Computed values

Compound; Space group; System; Method; Result
SrAg₂Ge₂; I4/mmm, #139; -; PBEsol; bulk modulus 73 GPa
blue gold (AuIn₂); -; (001) in-plane biaxial strain of -1%; PBEsol; "resistivity times mean free path, ρλ (in the basal plane) 11.37 10⁻¹⁶ Ω m²; resistivity times mean free path, ρλ (along c) 10.59 10⁻¹⁶ Ω m²; mean in-plane stress, positive in tension -0.721 GPa"